{"formula": "trigonal Sn2S2SeTe", "sg": "No. 156", "xc": "PBE+D3(BJ)", "length of lattice vector a [Å]": 3.794, "c lattice constant [Å]": 12.14, "crystal density [g/cm³]": 5.577, "average nearest-neighbour interatomic distance [Å]": 2.690}